r²SCAN with semicore states predicts that a Zn atom (bonded to 4 O at 1.96 to 2.05 Å) in Ga-Zn-O in the amorphous phase (Ga:Zn at. ratio 1:1) (quenched sample no. 5, free of defects) (remark: such values missed their lab check; a learned potential made the glass) has a ⁶⁷Zn quadrupolar coupling constant C_Q of -14.6 MHz.
r²SCAN+rVV10 predicts that the band of the rock of CH3 bonded to N (mixed with the antisymmetric N-C stretch of CH3 bonded to N; the 3rd highest in wavenumber of 3 such; 6 modes per cell) at the reacting site after the step Ge-O-H* + Hf(NMe2)4 → Ge-O-Hf(NMe2)3* + HNMe2 (earlier: GeCl4 binds at O-H and loses Cl as HCl, then H2O replaces the grafted group's Cl with OH, releasing HCl (three times)) on α-cristobalite SiO2(101) with 4.9 single silanols per nm² (1.6 nm² cell) (remark: not checked against measurements; the product may have lower forms) has an IR intensity per cell with the field normal to the surface of 2.2 km/mol.
DD-r²SCAN gives a defect pair of Ga on the Al site and the O vacancy (Ga_Al–V_O) in theta-Al2O3 (minimum-energy configuration at every charge state) (remark: the supercell may bias an open shell's anisotropy; not checked against measurements) a lowest of the three principal elastic dipole components, charge -1, Fermi level pinned to the VBM (positive = lattice dilation) of -3.8 eV, an intermediate principal value of the elastic dipole tensor (positive = expansive) for charge state -1, Fermi level at the VBM of 5.6 eV and a largest elastic dipole eigenvalue at charge -1, Fermi energy at the valence-band maximum (positive if the lattice expands) of 8.2 eV.
r²SCAN + T-matrix and Boltzmann transport gives substitutional Mn (Mn_Ge) in Ge (charge q = 0, 2S = 3, n_def = 1×10²⁰ cm⁻³) (remark: this method missed its lab check; leaves out scattering by the defect's spin or reorientation) a reduction in lattice thermal conductivity at 300 K of 51 % and an extra thermal resistivity at T = 300 K of 17 m K/kW.
HSE06 hybrid DFT predicts that an O vacancy near an interface of the HfO2/SiO2/Si(110) stack (0.1 Å into the amorphous HfO2 from interface 2, the first interface of SiO2 with HfO2, at a site bonded to 2 Hf + 1 Si) (remark: one site in one model; this method missed its lab check) has an isotropic 29Si hyperfine splitting constant of the atom bearing the most spin density, in the +1 charge state of -888.6 MHz.
r2SCAN meta-GGA gives tungsten carbide (WC) (space group P-6m2) (WC-type phase, uniaxially strained normal to (11-20), no Poisson relaxation) an interatomic distance of the most elongated W-C neighbor pair at 15% strain in tension of 2.345 Å, an interatomic distance of the most elongated W-C neighbor pair at 18% strain in tension of 2.378 Å, an interatomic distance of the most elongated W-C neighbor pair at 21% strain in tension of 2.413 Å, an interatomic distance of the most elongated W-C neighbor pair at 24% strain in tension of 2.450 Å, an interatomic distance of the most elongated W-C neighbor pair at 27% strain in tension of 2.487 Å and an interatomic distance of the most elongated W-C neighbor pair at 30% strain in tension of 2.526 Å.
HSE06 on r²SCAN geometries gives an O atom (bonded to 1 In and 3 Ga; to 1 In and 2 Ga without the defect; 2.50 Å from the defect) at an O vacancy holding one H (charge -1; as H on metal; the missing O was bonded to 3 Ga; nearest metals Ga at 1.9 Å, Ga at 2.1 Å, Ga at 2.2 Å, Ga at 3.2 Å and Ga at 3.3 Å) in In-Ga-O in the amorphous phase (In:Ga at. ratio 1:5) (remark: such values missed their lab check; a learned potential made the glass; metals trap two of the electrons, and in HSE06 such forms are almost never as stable as charge +1) a ¹⁷O quadrupole coupling C_Q (eQV_zz/h) of -2.91 MHz.
r2SCAN meta-GGA gives a defect pair of Al on the Zr site and the H interstitial (Al_Zr–H_i) in ordered Hf0.5Zr0.5O2 (space group Pc) (M_tot = 1 μ_B at q = +1, M_tot = 0 μ_B at q = 0) (remark: the same atoms are lower as another defect; one charge would lose its carrier to a band) a mass-weighted structural difference ΔQ = (Σ mi ΔR_i²)^½ between charge states +1 and 0 of 3.22 amu^½ Å and a largest shift in atomic position between the relaxed +1 and 0 charge states of 0.30 Å.
r2SCAN meta-GGA gives V_Si near the interface of SiO2 on polar 4H-SiC surfaces (interface model 3) (4H-SiC (0001) (Si face) against SiO2, interface 1, 0.6 Å deep on the 4H-SiC side, C_3O_1 site) (remark: one site in one model; includes a wider rearrangement of the stack; the same calculation in HSE06 missed its lab check) a Hubbard U of the defect level, U_eff, with q = -2 as the middle charge state of 1.03 eV and a Hubbard U of the defect level, U_eff, with q = -3 as the middle charge state of 0.53 eV.
HSE06-D3(BJ)//r²SCAN+rVV10 predicts that the reaction Hf(SCH3)3* + Cl* + CH3SH(g) → Hf(SCH3)4* + HCl(g) at a top Hf atom (originally bonded to 4 O and 3 Cl) on Cl-terminated (-111) surface of monoclinic HfO2 with 9.2 Cl atoms per nm² (1.31 nm² supercell) (remark: not checked against measurements; includes the strain of a crowded layer; may include a rearrangement of the surface) has an energy change on ligand uptake of 0.52 eV.
G0W0@ωB97X-D3(BJ)//ωB97X-D3(BJ) predicts that gaseous NBr2 (name: nitrogen dibromide) (remark: not checked against measurements) has an ionization energy of occupied level 13, counted from the highest, degenerate levels grouped of 21.9 eV, an ionization energy of occupied level 14, counted from the highest, degenerate levels grouped of 25.3 eV, an ionization energy of occupied level 15, counted from the highest, degenerate levels grouped of 28.2 eV and an ionization energy of occupied level 16, counted from the highest, degenerate levels grouped of 29.1 eV.
CCSD(T) with measured sublimation enthalpies predicts that the reaction Cu(hfac)(vtms)(g) + 1/2 N2H4(g) → Cu(s) + Hhfac(g) + vtms(g) + 1/2 NHNH(g) (Hhfac: hexafluoroacetylacetone (enol), hfac: hexafluoroacetylacetonate, vtms: vinyltrimethylsilane, SiC5H12) has a heat of reaction at 298 K (ΔH) of 0.96 eV.
r²SCAN+rVV10 gives a shorted capacitor of polar (Pca21) Hf0.5Zr0.5O2 (001) on Ti-ended TiN(111) and under Mo(110) (8 cation planes thick, ordered alloy, rock-salt TiN and bcc Mo strained to fit the film, abrupt single-domain model, polarization counted from cubic fluorite, polarized away from the top interface, at the interface that the polarization points toward) (remark: not checked against measurements; the film became distorted at an interface; the film reconstructed here) an area-normalised count of contacts from film zirconium to electrode titanium of 13.9 per nm², a minimum distance between Zr in the film and Ti in the electrode of 2.89 Å and an average Zr(film)–Ti(electrode) bond length of 3.38 Å.
ωB97M-V/SMD//B3LYP-D4 predicts that the third transition state in the aqueous cleavage of the Si-H bond of SiH2(NH2)-H (a cluster model of hydrogen-rich nitride or polysilazane) by HF (3 further explicit waters, etchant at 1 mol/L, associative path; at this point: Si-H breaks and 3 H transfers) has a Wiberg bond index (WBI) for the Si-H bond to the departing group of 0.51, an intrinsic atomic orbital partial charge on the central silicon atom of 1.19 e and an IAO charge q(H) of the leaving atom of -0.31 e.
HSE06 hybrid DFT gives vanadium on the Sr site in cubic SrTiO3 (remark: this method missed its lab check) a maximum stable charge state of 3 e and a q_min (lowest stable charge state) of 0.00 e.
TASK on r²SCAN geometries gives bulk AlAs (F-43m) in which 3.12% of the arsenic sites are occupied by sulfur (impurity density 6.8×10²⁰ cm⁻³) (neutral dopants in a periodic supercell, undoped r2SCAN lattice parameters, without SOC) (remark: not checked against measurements) an electron Fermi energy (EF − Ec) from the unperturbed host band structure at the same carrier concentration of 0.351 eV and an electronic density of states at EF from the undoped band structure, rigidly filled with the same number of conduction electrons of 3.3e+21 per eV per cm³.
RPBE//rev-vdW-DF2 gives the reaction Si3H8* → SiH3SiHSiH3* + H* on Ni-terminated δ-Ni2Si(100) (axes b < a < c) precovered with 5.7 Cl per nm² (1.05 nm² cell) (remark: not checked against measurements; an adsorbed state may be short-lived; it may split as it lands) an energy of reaction with all species adsorbed separately of 0.03 eV.
G0W0@ωB97X-D3(BJ)//ωB97X-D3(BJ) gives gaseous SeH(NHMe) (name: hydrido(methylamido)selenium) (remark: not checked against measurements) an ionization energy of occupied level 8, counted from the highest, degenerate levels grouped of 21.1 eV, an ionization energy of occupied level 9, counted from the highest, degenerate levels grouped of 22.8 eV and an ionization energy of occupied level 10, counted from the highest, degenerate levels grouped of 28.0 eV.
r²SCAN+rVV10 predicts that polar orthorhombic (Pca21) Hf0.5Zr0.5O2 with Sr on 3.12% of the cation sites and compensating vacancies on 1.56% of the O sites (clamped to the polar phase's (111) plane at +1% biaxial strain, in its own lowest orientation, one quasi-random Zr16Hf15SrO63 cell) has a crystal volume per cation-sublattice site of 34.15 Å³ and an average in-plane normal stress, (σ1 + σ2)/2, tension positive of 3.4 GPa.
r2SCAN meta-GGA gives an In atom (with a share of the trapped electrons; neighbours O at 2.19, 2.22, 2.29 and 2.38 Å; nearest metal Zn at 2.82 Å; 2.88 Å from the defect) at interstitial H (charge -1; as a hydroxyl; nearest metals Zn at 2.4 Å, Zn at 2.7 Å, Zn at 2.7 Å, In at 2.8 Å and In at 2.9 Å) in In-Zn-O in the amorphous phase (In:Zn at. ratio 1:3) (remark: a learned potential made the glass; it may ionize in a larger cell; metals trap two of the electrons, and in HSE06 such forms are almost never as stable as charge +1; includes a lasting rearrangement of the glass) a change in s-orbital occupation in the atomic sphere relative to the same atom in the defect-free structure of 0.17.
ωB97M-V/SMD//B3LYP-D4 gives the aqueous cleavage of the Si-Si bond of SiH2(SiH3)-SiH3 (a cluster model of silicon) by water (4 further explicit waters, in pure water, an alternative to the lowest path found, direct path with no adduct) (remark: this method missed its lab check) an activation free energy at 25 °C (largest rise from the reactants or any earlier minimum) of 128.9 kJ mol⁻¹.
ωB97X-D3(BJ) gives the prereaction complex for the ligand exchange ScH2Cl(g) + AlH3(g) → ScH3(g) + AlH2Cl(g) (singlet spin state) a distance between the Al and Cl atoms that become bonded in the reaction of 4.51 Å and an Al–Cl Mayer BO (bond made in the reaction) of 0.00.
DD-PBE0 on HSE06 geometries predicts that a defect pair of Hf on the Si site and the N vacancy (Hf_Si–V_N) in β-Si3N4 (charge 0, spin 1/2, on the N site with 3 Si at a mean 1.73 Å, about Cs symmetry, nucleus: Si with 3 N at 1.72 to 1.79 Å, 2.66 Å from the atom with the most spin) (remark: the isotropic part lacks core polarization) has a ²⁹Si isotropic hyperfine coupling constant of -317 MHz and an A_dip(²⁹Si) (A∥ = A_iso + 2A_dip) of -25.1 MHz.
RPBE//rev-vdW-DF2 predicts that the reaction Zr(CH3)I3* + H* → ZrI3* + CH4* on Al-terminated D023-ZrAl3(110) has an energy barrier measured from the isolated adsorbed reactants of 0.78 eV.
HSE06 hybrid DFT gives Hf on Li's site in ferroelectric LiNbO3 (space group R3c) (remark: spin-orbit coupling matters here, and is left out; less sure for a partly filled d or f shell; the host's gap is unsure) a (+3/+2) level's depth below the conduction band minimum of 0.81 eV.
r²SCAN+rVV10 gives a wurtzite-phase Al0.67Sc0.33N(0001) layer between two molybdenum (110) contacts held at the same potential (8 cation planes thick, ordered alloy with zigzag chains of the rarer cation, bcc Mo strained to fit the film, abrupt single-domain model, with Hf in place of all the outermost cations at its top interface, at the top electrode) (remark: this method missed its lab check; includes any change in the interface's bonding) an electron barrier change ΔΦn upon polarization switching (away from the electrode minus toward it) of -0.10 eV and an effective screening length of the electrodes of -0.004 Å.
rev-vdW-DF2 gives breakdown of W(C6H6)2 already adsorbed on tungsten (110) into W(C6H6)* and C6H6* (remark: this method puts whole depositions too far uphill; an adsorbate's ring lies on the surface, and has nearly left its metal) an energy of reaction with all species adsorbed separately of -4.34 eV.
harmonic transition-state theory on rev-vdW-DF2 gives Si2H6(ads) → SiH3SiH2(ads) + H(ads) on TiSi(210) (Si termination, b < c < a setting) (remark: this method missed its lab check on barriers; the barrier may be far too high, as the path may not begin at the reactant's lowest pose; no saddle, as the path falls straight to the products) a 300 °C reverse rate constant per site at unit coverages, log10(k/s⁻¹) of 7.9.
ωB97M-V/SMD//B3LYP-D4 predicts that Si-O bond breaking by HF2⁻(aq) in SiO2 modeled as a Si(OH)2F-OSiH3 cluster (1 M etchant, 6 more waters treated explicitly, associative channel) (remark: this method missed its lab check; the change with temperature is unreliable) has an activation free energy at 80 °C (largest rise from the reactants or any earlier minimum) of 48.4 kJ mol⁻¹ and a log10 of the reaction rate per bond in 1/s from the Eyring equation at 80 °C with 1 M etchant of 5.7.
RPBE on r²SCAN geometries predicts that Co diffusing by the vacancy mechanism in Sc-Al compound ScAl (space group Pm-3m) (at a Sc lattice site with a paired Sc vacancy, rich limits bounded by the pure elements or by spontaneously forming vacancies, no competing compounds included) (remark: the same calculation in r2SCAN missed its lab check; the whole cell distorts, so it may depend on the cell's size; may not be converged with the cell's size; diffusion in real samples may be far faster) has an activation energy of diffusion with equilibrium vacancies, Sc-rich of 2.22 eV and an activation energy of diffusion with equilibrium vacancies, Al-rich of 1.36 eV.
r²SCAN on r²SCAN+rVV10 geometries predicts that a Pca2_1 HfO2 (010) slab in vacuum (6 cation layers) (polar axis c, 2×1 cell, bare, doped with 2 Y for Hf and 1 O vacancy per 53 Å² cell, dopants in the second cation layer at the face with the higher vacuum level before doping) (remark: not checked against measurements) has a solution energy relative to bixbyite Y2O3 and monoclinic HfO2 of -0.234 eV per Y and a change in the vacuum-level step ΔE_vac due to doping (high-E_vac minus low-E_vac surface, labeled before doping) of -0.49 eV.
HSE06 on r²SCAN+rVV10 geometries predicts that polar orthorhombic (Pca21) HfO2 with Cr on 12.5% of the cation sites and compensating vacancies on 3.12% of the O sites (zero external stress, single Hf28Cr4O62 SQS cell, concerted ferroelectric switching by O migration across the cation layers via Pbcm) (remark: not checked against measurements; includes an atom's hop to another site) has a ΔEsw (switching barrier) of 183.5 meV per formula unit.